{"formula": "Ti2Ir", "sg": "I4/mcm", "case": "on the lattice of Zr2Ir", "xc": "r2SCAN", "DOS within ~0.2 eV of EF [states/eV per atom]": 1.131}
{"formula": "ZrVS2Se2", "sg": "#164", "case": "biaxial ε∥ = -1%, (0001) plane", "xc": "rev-vdW-DF2", "remark": "doubtful: the average over energy may be far from the value at the Fermi level itself, and can even change the other way", "DOS within ~0.2 eV of EF [states/eV per atom]": 0.346}
{"formula": "LuPt5As", "sg": "#123", "xc": "WC", "DOS within ~0.2 eV of EF [states/eV per atom]": 0.260}
{"formula": "AgCrTe2", "sg": "#166", "xc": "PBEsol", "DOS within ~0.2 eV of EF [states/eV per atom]": 0.184, "avg. Fermi velocity vF [10⁵ m/s]": 3.192, "electron spin polarization in an energy window around EF [%]": 57.20, "Hill-averaged shear modulus GH [GPa]": 10.60, "modulus of elasticity (Hill average) [GPa]": 29.63, "elastic constant C11 [GPa]": 54.32}
{"formula": "Co2Cu3In5", "sg": "#156", "xc": "r2SCAN", "remark": "doubtful", "DOS within ~0.2 eV of EF [states/eV per atom]": 0.502}
{"formula": "Hf4AuAsO2", "sg": "#187", "xc": "LAK", "DOS within ~0.2 eV of EF [states/eV per atom]": 0.457}
{"formula": "δ-Pd2Al3", "xc": "rSCAN", "DOS within ~0.2 eV of EF [states/eV per atom]": 0.215}
{"formula": "Zr2Au4Ag3", "sg": "#12", "xc": "HSE06", "DOS within ~0.2 eV of EF [states/eV per atom]": 0.310}
{"formula": "Sc3In", "sg": "Pm-3m", "xc": "HSEsol", "DOS within ~0.2 eV of EF [states/eV per atom]": 1.382, "avg. Fermi velocity vF [10⁵ m/s]": 2.678, "Hill-averaged shear modulus GH [GPa]": 29.54, "modulus of elasticity (Hill average) [GPa]": 77.61, "elastic constant C11 [GPa]": 93.45, "elastic constant C12 [GPa]": 57.29}
{"formula": "HfW3N4", "sg": "C2/m", "xc": "PBEsol", "DOS within ~0.2 eV of EF [states/eV per atom]": 0.381}
{"formula": "Co2C", "sg": "Pnnm", "case": "-0.8% uniaxial strain along [001]", "xc": "MVS", "DOS within ~0.2 eV of EF [states/eV per atom]": 0.947}
{"formula": "Cu4Al5", "sg": "#2", "xc": "HSE12s+SOC", "DOS within ~0.2 eV of EF [states/eV per atom]": 0.253}
{"formula": "Au2SnSb2", "sg": "#166", "case": "biaxial ε∥ = -3%, (0001) plane", "xc": "r2SCAN", "DOS within ~0.2 eV of EF [states/eV per atom]": 0.453, "E_strain [meV per atom]": 7.681, "average in-plane stress (σxx + σyy)/2 (tensile > 0) [GPa]": -1.459}
{"formula": "YNi2Pb", "sg": "#194", "xc": "PBEsol", "DOS within ~0.2 eV of EF [states/eV per atom]": 0.641}
{"formula": "Rh4Co5Ni", "sg": "#187", "case": "+2% axial strain in the [11-20] direction", "xc": "BEEF-vdW", "DOS within ~0.2 eV of EF [states/eV per atom]": 1.275, "electron spin polarization in an energy window around EF [%]": -13.78, "largest on-site spin moment [μB]": 1.787}
{"formula": "MoPt", "sg": "#51", "case": "+1% axial strain along [100] at fixed cross-section", "xc": "r2SCAN", "DOS within ~0.2 eV of EF [states/eV per atom]": 0.666, "avg. Fermi velocity vF [10⁵ m/s]": 4.001, "E_strain [meV per atom]": 2.705, "σ_uniaxial (tensile > 0) [GPa]": 5.623}
{"formula": "IrAu7", "sg": "Fm-3m", "xc": "r2SCAN", "DOS within ~0.2 eV of EF [states/eV per atom]": 0.543, "Hill-averaged shear modulus GH [GPa]": 15.04, "modulus of elasticity (Hill average) [GPa]": 43.86, "elastic constant C11 [GPa]": 184.6, "elastic constant C12 [GPa]": 170.6, "elastic constant C44 [GPa]": 25.01}
{"formula": "TiVCr2N4", "sg": "#25", "case": "at a pressure of 1.5 GPa", "xc": "r2SCAN", "remark": "doubtful", "DOS within ~0.2 eV of EF [states/eV per atom]": 0.273, "electron spin polarization in an energy window around EF [%]": -77.71, "largest on-site spin moment [μB]": 2.546}
{"formula": "cubic BaFeO3", "case": "-1.2% axial strain in the [001] direction", "xc": "r2SCAN+SOC", "DOS within ~0.2 eV of EF [states/eV per atom]": 0.139, "largest on-site spin moment [μB]": 3.445, "magnitude of the largest atomic orbital magnetic moment [μB]": 0.015}
{"formula": "Ga3TiSn2N2", "sg": "#156", "xc": "rev-vdW-DF2", "DOS within ~0.2 eV of EF [states/eV per atom]": 0.368}
{"formula": "Ni3Co2", "sg": "Cmmm", "xc": "BEEF-vdW", "DOS within ~0.2 eV of EF [states/eV per atom]": 1.260, "electron spin polarization in an energy window around EF [%]": -75.81, "largest on-site spin moment [μB]": 1.770}
{"formula": "TaTcIrAl", "sg": "#131", "xc": "LDA (VWN)", "DOS within ~0.2 eV of EF [states/eV per atom]": 0.148}
{"formula": "NbS", "sg": "#225", "xc": "LDA", "DOS within ~0.2 eV of EF [states/eV per atom]": 0.861, "avg. Fermi velocity vF [10⁵ m/s]": 7.427, "total energy with respect to the NiAs structure type [meV per atom]": 482.2}
{"formula": "Ti3Mo4", "sg": "I4/mmm", "case": "at 10 GPa", "xc": "optB88-vdW", "DOS within ~0.2 eV of EF [states/eV per atom]": 1.056}
{"formula": "MoGeO2", "sg": "#156", "xc": "LDA", "DOS within ~0.2 eV of EF [states/eV per atom]": 0.351, "avg. Fermi velocity vF [10⁵ m/s]": 5.893}
{"formula": "AgAl3", "sg": "#194", "xc": "HSE06", "DOS within ~0.2 eV of EF [states/eV per atom]": 0.412}
{"formula": "CoPtNiSi3", "sg": "Pmm2", "xc": "LDA", "DOS within ~0.2 eV of EF [states/eV per atom]": 0.548}
{"formula": "Cd4SSe3", "sg": "P4/mmm", "xc": "PBEsol", "DOS within ~0.2 eV of EF [states/eV per atom]": 0.262}
{"formula": "Mg2Sc2Ta", "sg": "#139", "xc": "LDA", "DOS within ~0.2 eV of EF [states/eV per atom]": 1.025}
{"formula": "ScNbRuIn", "sg": "#99", "case": "-0.8% axial strain in the [100] direction", "xc": "PBEsol", "DOS within ~0.2 eV of EF [states/eV per atom]": 0.787, "avg. Fermi velocity vF [10⁵ m/s]": 2.378, "E_strain [meV per atom]": 0.812, "σ_uniaxial (tensile > 0) [GPa]": -1.682}
{"formula": "B2 RuGa", "case": "biaxial ε∥ = -0.75%, (001) plane", "xc": "HSE06", "DOS within ~0.2 eV of EF [states/eV per atom]": 0.515, "avg. Fermi velocity vF [10⁵ m/s]": 8.446, "E_strain [meV per atom]": 0.700, "average in-plane stress (σxx + σyy)/2 (tensile > 0) [GPa]": -2.059}
{"formula": "UCoGa5", "sg": "#123", "xc": "HSE06", "DOS within ~0.2 eV of EF [states/eV per atom]": 0.297}